First-principles data

## Ba2IrRh3Ga10 in Cm
r²SCAN results
mean distance from Ir to its 7 nearest neighbours: 2.524 Å
mean distance from Rh to its 7 nearest neighbours: 2.517 Å